Simulation summary

According to LDA on r2SCAN+rVV10 geometries, an La_Hf + V_O complex at the (010)-plane 180° domain wall in Pca2₁ orthorhombic Hf$_{0.5}$Zr$_{0.5}$O$_2$ (with the tetragonal pattern kept and the polar layers in register, cations ordered in planes that alternate along c, charge +1, defect at (0, 0, 0) and (-0.25, -0.25, -0.25) of the non-polar parent's cell, 3-fold O site, one defect per 53 Å² of wall) (remark: not checked against measurements; the defect's form is only metastable; uncorrected for its images' field, which can attract the wall; the defect changes its form as the wall passes) has a magnitude of the defect energy difference between the two domains of 0.318 eV.
According to TASK, interstitial-type H defect near the boundary of non-crystalline SiO$_2$ on non-crystalline InGaZnO$_4$ (3.5 Å into the amorphous InGaZnO4 from interface 1, bonded to 1 O at charge +1, bonded to 1 Ga at charge -1) (remark: one site in one model; one charge is only metastable; the glass itself may hold the carrier; its depth differs with its charge; the same calculation in HSE06 missed its lab check) has an E(+1/-1) − E$_V$, with E$_V$ of amorphous InGaZnO$_4$ of 2.77 eV.
At the B3LYP-D4/C-PCM level, the second transition state in the aqueous cleavage of the Si-O bond of Si(OH)3-OAl(OH)3⁻ (a cluster model of a silicate of Al) by water (helped by H3PO4) (3 further explicit waters, etchant at 1 mol/L, associative path; at this point: H transfer) shows a Si(central)–O(leaving) bond length of 1.899 Å and an absolute value of the imaginary frequency of 617 cm-1.
According to r2SCAN with HSE06 band edges, an yttrium dopant on a calcium site in CaF$_2$ (Fm$\bar{3}$m) (with the pure elements as reservoirs) (remark: not checked against measurements) has a formation energy with the Fermi level at midgap of -1.89 eV and a ground-state defect charge for E$_F$ − E$_V$ = E$_g$/2 of 1 e.
At the harmonic transition-state theory on RPBE//rev-vdW-DF2 level, the reaction Ti(N(CH3)2)2(NH)Cl* → Ti(N(CH3)2)2(HCl)N* on N/Ti-terminated TiN(100) (remark: probably too high; no saddle, and the path may rise further) shows a log₁₀ of the forward rate constant k$_f$ (s⁻¹) at 200 °C of -33.5, a log₁₀ of the forward rate constant k$_f$ (s⁻¹) at 300 °C of -24.8 and a log₁₀ of the forward rate constant k$_f$ (s⁻¹) at 400 °C of -18.7.
At the r2SCAN level, SiGe (F-43m) with 6.25% of the Ge atoms replaced by Ga (1.5×10²¹ cm⁻³) (ordered alloy, periodic array of neutral dopants, at the undoped r2SCAN lattice, no spin-orbit coupling) (remark: not checked against measurements) shows a free-hole density normalized to the dopant density (p/N$_{dop}$) of 1.
At the PBEsol level, the band of the rock of CH2 bonded to C and N (mixed with the rock of CH3 bonded to C; the lower in wavenumber of 2 such; 3 modes per cell) at the reacting site before the step O-H* + O-Hf(NEtMe)3* → (O)2Hf(NEtMe)2* + HNEtMe (earlier: Hf(NEtMe)4 binds at O-H and loses NEtMe as HNEtMe) on amorphous SiO$_2$ surface carrying 4.1 × 10¹⁴ OH/cm² (1.5 nm² cell) (remark: not checked against measurements; one small patch, and a learned potential made the glass; rough, from few k-points) shows an absolute IR intensity A per cell (E ∥ surface, both directions summed) of 4.5 km/mol.
According to r2SCAN on HSE06 geometries, interstitial Si in diamond cubic Si (Fd-3m) (charge +1, spin 1/2, about C3v symmetry, nucleus: Si with 4 Si at 2.35 to 2.38 Å, 3.06 Å from the atom with the most spin, mean of 3 alike) (remark: this charge is never the stable one) has a Voronoi spin population of the atom of 0.019 electrons.
At the harmonic transition-state theory on rev-vdW-DF2 level, the reaction H2* → 2 H* on Ru/Si-terminated CsCl-type RuSi(110) (remark: this method missed its lab check on barriers) shows a log₁₀ of the forward rate constant k$_f$ (s⁻¹) at 200 °C of 12.7, a log₁₀ of the forward rate constant k$_f$ (s⁻¹) at 300 °C of 12.8, a log₁₀ of the forward rate constant k$_f$ (s⁻¹) at 400 °C of 12.8, a log10 of the reverse reaction rate per site in s⁻¹ at unit coverages and 300 °C of 11.2 and a log₁₀ of the surface reaction probability per collision from the gas phase at 300 °C of -0.1.
According to rev-vdW-DF2//r2SCAN+rVV10, the etch step SF6(g) → 3 F (each on 2 Ag) + SF3 (near the surface, with no covalent bond to it), where the SF3 is held as a cation (SF6 breaking its S-F bond) on adsorbate-free Ag(111) (1.15 nm² cell) (remark: not checked against measurements; a structure isn't fully relaxed) has a reaction barrier with respect to the adsorbed reactant of 0.20 eV, an energy of the transition state relative to the isolated reactants of 0.03 eV, a reverse reaction barrier of 1.62 eV and an overall barrier (largest rise from any state to a later one) of 0.20 eV.
According to scalar-relativistic r2SCAN, an isolated pair of neutral Be and Rb atoms (lowest electronic state found) has a highest occupied molecular orbital energy at a separation of 2.4 Å of -2.12 eV, a highest occupied molecular orbital energy at a separation of 2.6 Å of -1.97 eV, a highest occupied molecular orbital energy at a separation of 2.8 Å of -2.45 eV and a highest occupied molecular orbital energy at a separation of 3 Å of -2.48 eV.
According to r2SCAN, an iridium dopant on a hafnium site in baddeleyite-type HfO$_2$ (in its lowest form at each charge) (remark: the spin is unsure; not checked against measurements) has a charge-state transition level (+/0) referenced to the VBM of 1.09 eV, a pressure coefficient of the (+1/0) charge transition level with respect to the valence band edge of 26 meV/GPa and a d(E$_C$ − E$_T$)/dp, +1/0 level of -21 meV/GPa.
At the HSE06 ΔSCF on r2SCAN+rVV10 geometries level, a surface N atom (bonded to H and Si, and to Hf of the adsorbate; 0.1 Å above the adsorbate-free surface's top heavy atom; one of 2 alike) beside the adsorbed product of the step N-H* + N-Hf(NMe2)3* → (N)2Hf(NMe2)2* + HNMe2 (earlier: Hf(NMe2)4 binds at N-H and loses NMe2 as HNMe2) on NH$_2$/NH-terminated β-Si$_3$N$_4$(0001) with 6.0 NH$_2$ nm⁻² and 6.0 NH nm⁻² (coverage 0.67 per nm²) (remark: its lab check passed, but had no case like this; the product may have lower forms) shows a BE(N 1s) relative to E$_{vac}$ of the surface prior to adsorption (single-line experimental calibration) of 400.64 eV and a N 1s binding energy shift relative to the substrate peak of 0.20 eV.
At the TASK level, a Si dangling bond (backed by two Si and one O) with P in place of the Si near the interface of Al2O3 on Si(001) (0.6 Å into the Si from interface 2, the lower (001) face of Si against Al2O3) (remark: one site in one model; shallow levels aren't counted) shows a stable defect charge at E$_F$ − E$_V$ = 0, with E$_V$ that of Si of -1 e and an equilibrium defect charge for the Fermi level at E$_C$ of Si of -2 e.
At the a collision-limit estimate on CCSD(T)//PBE0-D3(BJ) level, the gas-phase reaction WF5Cl → WF4Cl + F (remark: not checked against measurements) shows a log10 of the upper-bound first-order rate constant (s⁻¹) in the high-pressure limit at 200 °C of -31.5, a log10 of the upper-bound first-order rate constant (s⁻¹) in the high-pressure limit at 300 °C of -22.9 and a log10 of the upper-bound first-order rate constant (s⁻¹) in the high-pressure limit at 400 °C of -16.8.
According to ωB97M-V//ωB97X-D3(BJ), the unimolecular decomposition C$_2$F$_5$COF⁻ → F + CF$_2$CF$_2$CFO⁻ in vacuum (parent molecule: pentafluoropropionyl fluoride) (remark: not checked against measurements) has a dissociation energy (T = 0 K) of 3.72 eV.
At the r2SCAN level, an O atom (neighbours Zn at 2.04 Å (which has 4 O), In at 2.08 Å (5 O), In at 2.14 Å (5 O), In at 2.16 Å (6 O)) in low-density a-InGaZnO$_4$ (ρ = 5.24 g/cm³) (defect-free, quenched sample 4) (remark: not checked against measurements; a learned potential made the glass) shows an initial-state ΔBE(O 1s) vs. the O mean in the defect-free film of -0.18 eV.
At the r2SCAN level, an extra Li atom in borosilicate glass with four B to 15 Si (charge +1, mean over cells) (remark: the glass is a bond-switching model) shows a QTAIM charge of Li at the start of migration of 0.92 e, a net spin moment at the initial site of the migration path of 0 Bohr magnetons, a first-neighbor distance of Li at the starting point of the migration path of 1.94 Å and a host strain energy at the start of the migration path of 0.52 eV.
At the HSE06 level, substitutional W on an In site with added H near the amorphous Al$_2$O$_3$/amorphous In$_3$GaZn$_2$O$_8$ interface (2.5 Å into the amorphous In3GaZn2O8 from interface 1) (remark: one site in one model) shows a total spin magnetic moment (q = +2) of 0.00 Bohr magnetons.
According to optB88-vdW on rev-vdW-DF2 geometries, an ordered monolayer of the phosphonic acid C2H7O3P (R-PO(OH)2 → RPO3H* + H*, R = ethyl, H* on a surface anion) on bare m-ZrO$_2$($\bar{1}$11) surface (remark: not checked against measurements; a small difference, which magnifies errors; at one density or more, a proton has passed between the heads, so the equation gives their average form; at one density or more, protons moved, so the layer isn't quite the equation's product) has an energy change per molecule added on taking the packing density from 2.25 to 4.51 per nm² (negative if energy is released) of -2.2 eV.
According to rev-vdW-DF2, Mo(321) with adsorbed BH$_2$F (remark: this method missed its lab check) has an adsorbate binding energy (negative = attractive) of -1.99 eV and a ΔE$_f$ (vs. BH$_3$(g), HF(g), H$_2$(g)) of -3.42 eV.
According to rev-vdW-DF2, CNC(CH3)NC* → CNC(CH2)NC* + H* on Rh(111) (remark: not checked against measurements) has a reaction energy with each species adsorbed separately of 0.76 eV.
At the PBE0-D3(BJ)//ωB97X-D3(BJ) level, the gas-phase dissociative ionization e⁻ + AlMe2(OPh) → AlMe(OPh) + CH3⁺ + 2 e⁻ (remark: not checked against measurements) shows a thermodynamic energy threshold E$_{thr}$ at 0 K of 13.40 eV.
According to optB88-vdW//rev-vdW-DF2, cyclo[CCHCH$_2$CHCHCHCHCH]_ad + O_ad → cyclo[CCCH$_2$CHCHCHCHCH]_ad + OH_ad on the (111) surface of Cu (remark: the same calculation in rev-vdW-DF2 missed its lab check) has an E$_{act}$ vs. separately adsorbed reactants of 0.79 eV.